Simulation summary

Be_Zr in antiferroelectric PbZrO3 was studied in HSE06 (remark: a further charge may be stable), where its highest stable charge equals 0.00 e and its lowest stable charge equals -2 e.